| crystal | space group | case | theory | WF [eV] |
|---|---|---|---|---|
| TiVAs(100) slab | P4/nmm, #129 | 7.1 Å film | vdW-DF2 | 3.77 |
| Ru5Ir(10-10) slab | P-62m, #189 | 12.1 Å film | DFT (r2SCAN) | 4.37 |
| ScAg2Zn(110) slab | P4mm, #99 | 7.0 Å film | DFT (LDA) | 3.76 |
| Ti2Ni2GeSi(110) slab | Pmc21, #26 | 9.7 Å film | r2SCAN+rVV10 | 5.16 |
| Na2Fe2OSe2(100) slab | I4/mmm, #139 | 10.0 Å film | DFT (PBEsol) | 3.60 |
| RhAs2(001) slab | P21/c, #14 | 8.4 Å film | vdW-DF-cx | 4.98 |
| orthorhombic NiGe | Pnma | (001) surface, 11.5 Å film | DFT (LDA) | 4.42 |
| HfFeGe(001) slab | I4/mmm, #139 | 13.1 Å film | DFT (PBEsol) | 3.36 |
| ZrIrPdAl(110) slab | F-43m, #216 | 6.7 Å film | hybrid DFT (HSE06) | 4.09 |
| Sr2CaAu | Pnma | (010) surface, 10.3 Å film | DFT (r2SCAN) | 2.58 |
| CaNi4Si2 | P42/mnm | (001) surface, 7.2 Å film | DFT (r2SCAN) | 3.87 |
| NbAu2(001) slab | Cmcm, #63 | 7.2 Å film | DFT (LDA) | 5.25 |